Calculated properties

| Crystal | Symmetry | System | Functional | Remark | Result | expt. |
|---|---|---|---|---|---|---|
| PbTe | P6_3/mmc, hexagonal | - | optB86b-vdW | doubtful | conduction-band effective mass 0.17 mₑ | PbTe (halite, Fm-3m): electron mass 0.21 m_e (density-of-states) |
| MnNiSrAs2 | I-4m2, tetragonal | - | PBEsol | - | DOS within ~0.2 eV of EF 0.608 states/eV per atom; spin polarization P close to the Fermi level 37.48 %; max. atomic spin moment ms 2.806 μB | - |
| wurtzite MgTe | P63mc | -1% biaxial strain in the (0001) plane | PET-OMat-S (machine-learned potential) | - | strain energy 1.352 meV per atom; ⟨σ∥⟩ (tension positive) -0.632 GPa | - |
| TaNbC2 | Pmmn | - | PBE | doubtful | DOS within ~0.2 eV of EF 0.332 states/eV per atom | - |